Computed values

We ran HSE06 on r2SCAN geometries on an In atom (bonded to 5 O; 3.86 Å from the defect) at interstitial H (charge +1; as a hydroxyl; nearest metals Zn at 2.3 Å, Ga at 2.5 Å, Zn at 2.5 Å, In at 2.6 Å and Zn at 2.9 Å) in amorphous In-Ga-Zn-O (In:Ga:Zn = 1:1:4) (remark: such values missed their lab check, which had only other elements; a learned potential made the glass; includes a lasting rearrangement of the glass) and found that its QCC C_Q for In-115 is 130 MHz.
We ran LAK on r2SCAN geometries on an In atom (bonded to 5 O; 3.50 Å from the defect) at an O vacancy holding one H (charge -1; as H on metal; the missing O was bonded to 1 In and 3 Zn; nearest metals Zn at 1.7 Å, In at 2.0 Å, Zn at 2.3 Å, Zn at 3.1 Å and Zn at 3.2 Å) in low-density a-InGaZnO4 (ρ = 4.75 g/cm³) (remark: such values missed their lab check, which had only other elements; a learned potential made the glass; it may ionize in a larger cell; metals trap two of the electrons, and in HSE06 such forms are almost never as stable as charge +1) and found that its QCC C_Q for In-115 is 240 MHz.
We ran HSE06 on r2SCAN geometries on an In atom (bonded to 5 O; 3.98 Å from the defect) at an O vacancy holding two H (charge +2; as one H on metal and a hydroxyl; the missing O was bonded to 2 In, 1 Ga and 1 Zn; nearest metals Ga at 1.7 Å, In at 2.2 Å, Zn at 2.6 Å, In at 2.7 Å and Ga at 3.7 Å) in amorphous In-Ga-Zn-O (In:Ga:Zn = 1:3:2) (remark: such values missed their lab check, which had only other elements; a learned potential made the glass) and found that its QCC C_Q for In-115 is -98 MHz.
We ran r2SCAN with semicore states on an In atom (bonded to 5 O at 2.07 to 2.23 Å) in amorphous In-Ga-Zn-O (In:Ga:Zn = 5:1:6) (defect-free, quenched sample 1) (remark: such values missed their lab check, which had only other elements; a learned potential made the glass; the sign means little, as η is near 1) and found that its QCC C_Q for In-115 is 244 MHz.
We ran r²SCAN on an In atom (bonded to 6 O; 3.76 Å from the defect) at interstitial H (charge -1; as H on metal; nearest metals Zn at 1.7 Å, Zn at 1.8 Å, Zn at 1.9 Å, In at 3.3 Å and In at 3.3 Å) in amorphous In-Ga-Zn oxide (In:Ga:Zn = 5:1:3) (remark: such values missed their lab check, which had only other elements; a learned potential made the glass; usually not the lowest form at this charge) and found that its QCC C_Q for In-115 is -168 MHz and its ηQ is 0.54.
We ran r²SCAN on an In atom (bonded to 5 O; to 6 O without the defect; 2.42 Å from the defect) at an O vacancy (charge 0; the missing O was bonded to 3 In and 1 Zn; nearest metals In at 1.7 Å, In at 2.1 Å, Zn at 2.3 Å, In at 2.4 Å and Zn at 3.3 Å) in amorphous In-Ga-Zn-O (In:Ga:Zn = 4:1:1) (remark: such values missed their lab check, which had only other elements; a learned potential made the glass; it may ionize in a larger cell) and found that its QCC C_Q for In-115 is -104 MHz and its ηQ is 0.72.
When an In atom (bonded to 5 O; 3.67 Å from the defect) at interstitial H (charge -1; as H on metal; nearest metals In at 1.9 Å, In at 2.0 Å, In at 2.2 Å, In at 3.2 Å and Zn at 3.3 Å) in In-Zn-O in the amorphous phase (In:Zn at. ratio 5:1) is calculated with LAK on r2SCAN geometries (remark: such values missed their lab check, which had only other elements; a learned potential made the glass; usually not the lowest form at this charge), the QCC C_Q for In-115 is -293 MHz.
We ran LAK on r2SCAN geometries on an In atom (bonded to 6 O; 3.15 Å from the defect) at interstitial H (charge -1; as H on metal; nearest metals Zn at 1.7 Å, In at 2.0 Å, Ga at 2.7 Å, In at 3.2 Å and In at 3.3 Å) in amorphous In-Ga-Zn-O (In:Ga:Zn = 2:1:1) (remark: such values missed their lab check, which had only other elements; a learned potential made the glass; usually not the lowest form at this charge) and found that its QCC C_Q for In-115 is 204 MHz.
When an In atom (bonded to 6 O at 2.12 to 2.30 Å) in In-Ga-O in the amorphous phase (In:Ga at. ratio 3:1) (defect-free, quenched sample 1) is calculated with HSE06 on r2SCAN geometries (remark: such values missed their lab check, which had only other elements; a learned potential made the glass), the QCC C_Q for In-115 is -125 MHz.
We ran HSE06 on r2SCAN geometries on an In atom (bonded to 5 O; 2.90 Å from the defect) at interstitial H (charge +1; as a hydroxyl; nearest metals Zn at 2.5 Å, Ga at 2.5 Å, In at 2.6 Å, In at 2.8 Å and In at 2.9 Å) in amorphous In-Ga-Zn-O (In:Ga:Zn = 3:1:2) (remark: such values missed their lab check, which had only other elements; a learned potential made the glass) and found that its QCC C_Q for In-115 is -335 MHz.
When an In atom (with a share of the trapped electrons; neighbours O at 2.13, 2.14, 2.17 and 2.20 Å; nearest metal Zn at 2.68 Å; 2.29 Å from the defect) at an O vacancy (charge 0; the missing O was bonded to 1 In and 4 Zn; nearest metals Zn at 1.7 Å, Zn at 1.7 Å, In at 2.3 Å, Zn at 2.3 Å and Zn at 2.4 Å) in In-Zn-O in the amorphous phase (In:Zn at. ratio 1:5) is calculated with HSE06 on r2SCAN geometries (remark: such values missed their lab check, which had only other elements; a learned potential made the glass; it may ionize in a larger cell), the QCC C_Q for In-115 is 138 MHz and the ηQ is 0.82.
We ran r²SCAN on an In atom (bonded to 6 O at 2.10 to 2.32 Å) in glassy In2O3 (defect-free, quenched sample 4) (remark: such values missed their lab check, which had only other elements; a learned potential made the glass) and found that its QCC C_Q for In-115 is 185 MHz and its ηQ is 0.72.
We ran LAK on r2SCAN geometries on an In atom (bonded to 6 O at 2.07 to 2.39 Å) in amorphous In-Zn oxide (In:Zn = 1:1) (defect-free, quenched sample 4) (remark: such values missed their lab check, which had only other elements; a learned potential made the glass) and found that its QCC C_Q for In-115 is -256 MHz.
When an In atom (bonded to 6 O at 2.10 to 2.30 Å) in amorphous In-Ga-Zn-O (In:Ga:Zn = 3:2:1) (defect-free, quenched sample 2) is calculated with r²SCAN (remark: such values missed their lab check, which had only other elements; a learned potential made the glass), the QCC C_Q for In-115 is 251 MHz and the ηQ is 0.72.
When an In atom (neighbours O at 2.03, 2.04, 2.08 and 2.12 Å; nearest metal In at 3.22 Å; 2.35 Å from the defect) at an O vacancy (charge +2; the missing O was bonded to 4 In; nearest metals In at 2.4 Å, Ga at 2.4 Å, In at 2.6 Å, In at 2.7 Å and In at 2.7 Å) in amorphous In-Ga-Zn-O (In:Ga:Zn = 3:1:1) is calculated with LAK on r2SCAN geometries (remark: such values missed their lab check, which had only other elements; a learned potential made the glass; the structure isn't a minimum in HSE06; the sign means little, as η is near 1), the QCC C_Q for In-115 is 264 MHz and the ηQ is 0.98.
When an In atom (with a share of the trapped electrons; neighbours O at 2.10, 2.14, 2.25 and 2.41 Å; nearest metal Ga at 2.60 Å; 4.86 Å from the defect) at interstitial H (charge -1; as a hydroxyl; nearest metals Ga at 2.5 Å, In at 2.5 Å, Ga at 2.6 Å, Ga at 3.0 Å and Ga at 3.0 Å) in amorphous In-Ga-Zn-O (In:Ga:Zn = 2:3:1) is calculated with LAK on r2SCAN geometries (remark: such values missed their lab check, which had only other elements; a learned potential made the glass; it may ionize in a larger cell; metals trap two of the electrons, and in HSE06 such forms are almost never as stable as charge +1), the QCC C_Q for In-115 is -332 MHz and the ηQ is 0.07.
When an In atom (bonded to 6 O; 2.50 Å from the defect) at interstitial H (charge -1; as a hydroxyl; nearest metals Zn at 2.5 Å, In at 2.5 Å, In at 2.5 Å, In at 2.7 Å and Zn at 2.9 Å) in amorphous In-Ga-Zn-O (In:Ga:Zn = 4:2:3) is calculated with LAK on r2SCAN geometries (remark: such values missed their lab check, which had only other elements; a learned potential made the glass; it may ionize in a larger cell; metals trap two of the electrons, and in HSE06 such forms are almost never as stable as charge +1), the QCC C_Q for In-115 is -225 MHz.
We ran HSE06 on r2SCAN geometries on an In atom (with a share of the trapped electrons; neighbours O at 2.11, 2.14 and 2.20 Å; nearest metal Ga at 2.69 Å; 3.51 Å from the defect) at interstitial H (charge -1; as a hydroxyl; nearest metals Ga at 2.5 Å, In at 2.6 Å, Ga at 2.6 Å, In at 2.8 Å and Ga at 2.9 Å) in amorphous In-Ga oxide (In:Ga = 1:2) (remark: such values missed their lab check, which had only other elements; a learned potential made the glass; metals trap two of the electrons, and in HSE06 such forms are almost never as stable as charge +1; includes a lasting rearrangement of the glass) and found that its QCC C_Q for In-115 is -353 MHz and its ηQ is 0.40.
When an In atom (bonded to 6 O at 2.09 to 2.31 Å) in amorphous In-Ga-Zn oxide (In:Ga:Zn = 10:1:1) (defect-free, quenched sample 1) is calculated with LAK on r2SCAN geometries (remark: such values missed their lab check, which had only other elements; a learned potential made the glass; the sign means little, as η is near 1), the QCC C_Q for In-115 is 59 MHz.
We ran r²SCAN on an In atom (bonded to 5 O at 2.04 to 2.19 Å) in amorphous In-Ga-Zn oxide (In:Ga:Zn = 2:2:1) (defect-free, quenched sample 6) (remark: such values missed their lab check, which had only other elements; a learned potential made the glass; the sign means little, as η is near 1) and found that its QCC C_Q for In-115 is -227 MHz and its ηQ is 0.92.
We ran r²SCAN on an In atom (bonded to 6 O; 2.58 Å from the defect) at interstitial H (charge -1; as a hydroxyl; nearest metals Zn at 2.4 Å, Zn at 2.5 Å, In at 2.6 Å, In at 2.6 Å and In at 2.8 Å) in In-Zn-O in the amorphous phase (In:Zn at. ratio 1:2) (remark: such values missed their lab check, which had only other elements; a learned potential made the glass; it may ionize in a larger cell; metals trap two of the electrons, and in HSE06 such forms are almost never as stable as charge +1; includes a lasting rearrangement of the glass) and found that its QCC C_Q for In-115 is -131 MHz and its ηQ is 0.78.
When an In atom (bonded to 4 O; to 5 O without the defect; 2.37 Å from the defect) at an O vacancy (charge +2; the missing O was bonded to 2 In and 2 Zn; nearest metals Zn at 2.0 Å, In at 2.4 Å, In at 2.4 Å, Zn at 3.0 Å and Ga at 3.4 Å) in amorphous In-Ga-Zn-O (In:Ga:Zn = 1:1:2) is calculated with LAK on r2SCAN geometries (remark: such values missed their lab check, which had only other elements; a learned potential made the glass; includes a lasting rearrangement of the glass), the QCC C_Q for In-115 is 534 MHz.
When an In atom (bonded to 5 O at 2.10 to 2.25 Å) in amorphous In-Ga-Zn-O (In:Ga:Zn = 2:1:2) (defect-free, quenched sample 1) is calculated with HSE06 on r2SCAN geometries (remark: such values missed their lab check, which had only other elements; a learned potential made the glass), the QCC C_Q for In-115 is 202 MHz.
When an In atom (bonded to 6 O; 3.65 Å from the defect) at an O vacancy holding one H (charge -1; as H on metal; the missing O was bonded to 2 In and 2 Zn; nearest metals Zn at 1.8 Å, In at 2.0 Å, In at 2.3 Å, Zn at 2.4 Å and Zn at 3.3 Å) in amorphous In-Zn oxide (In:Zn = 1:3) is calculated with HSE06 on r2SCAN geometries (remark: such values missed their lab check, which had only other elements; a learned potential made the glass; it may ionize in a larger cell; metals trap two of the electrons, and in HSE06 such forms are almost never as stable as charge +1), the QCC C_Q for In-115 is 117 MHz.